{"compound": "Pt5PdSe12", "space_group": "C2/m", "method": "r2SCAN+D3(BJ)", "length of lattice vector a [Å]": 6.418, "cell parameter along the b axis [Å]": 11.12, "c-axis length [Å]": 11.15, "mass per unit volume [g/cc]": 8.629, "average distance from each atom to its closest neighbor [Å]": 2.509, "lattice parameter β (conventional cell) [°]": 101.0}
{"compound": "BaSnBi2", "space_group": "#63", "method": "PBEsol", "remark": "doubtful", "N(E) within ~0.2 eV of E_F [states/eV per atom]": 0.419}
{"compound": "Zr4C2TeSe", "space_group": "#187", "method": "SevenNet-l3i5 (machine-learned potential)", "B_0 [GPa]": 153}
{"compound": "Zr2VS4Se2", "space_group": "#156", "system": "external pressure of 6 GPa", "method": "r2SCAN+D3(BJ)", "volume change [%]": -11.42}
{"compound": "Sc3CuO", "space_group": "Cmcm", "method": "OFR2", "N(E) within ~0.2 eV of E_F [states/eV per atom]": 0.856}
{"compound": "marcasite cobalt pernitride", "method": "HSE06", "net magnetization [μB per atom]": 0.17}
{"compound": "nickel oxide", "space_group": "#139", "system": "up-up-down magnetic order", "lab value": "NiO (Fm-3m): ordered moment = 1.77 μB (for Ni)", "method": "MS-PBEl", "highest spin moment of any atom [μ_B]": 1.618}
{"compound": "Ta3NbW2Co2", "space_group": "Pmm2", "system": "on the lattice of Ta3NbW2Ru2", "method": "HSE06", "N(E) within ~0.2 eV of E_F [states/eV per atom]": 0.540, "degree of spin polarisation around E_F [%]": 53.60, "highest spin moment of any atom [μ_B]": 1.878}
{"compound": "InSnCrCl6", "space_group": "#143", "method": "r2SCAN+rVV10", "electron effective mass [m_0]": 1.59}
{"compound": "Mn2FeCoC4", "space_group": "#82", "system": "uniaxial strain ∥ [001]: -1.2%", "method": "r2SCAN", "N(E) within ~0.2 eV of E_F [states/eV per atom]": 0.701, "degree of spin polarisation around E_F [%]": 4.57, "highest spin moment of any atom [μ_B]": 1.666}
{"compound": "Li2WF6", "space_group": "#163", "method": "OFR2", "remark": "doubtful: it includes the strain energy of another functional's geometry", "energy relative to the P-31m ordering with 67% unlike pairs [meV/atom]": 43.21}
{"compound": "PbSn4ZnSe6", "space_group": "#10", "method": "LDA", "N(E) within ~0.4 eV of E_F [states/eV per atom]": 0.111}